DFT results

reactant adduct in the vapor-phase protolysis step SnCl2 + CH3CH2OH → Sn(CH3CH2O)Cl + HCl, S = 0 by ωB97X-D3(BJ) -> Sn–Cl distance (bond broken in the reaction) 2.41 angstrom, Sn-Cl MBO (bond broken on reaction) 0.86, H–O distance (bond broken in the reaction) 0.97 angstrom, H-O MBO (bond broken on reaction) 0.92, Sn–O separation for the bond created by the reaction 2.34 angstrom, tin-oxygen bond order from Mayer analysis for the bond that the reaction forms 0.30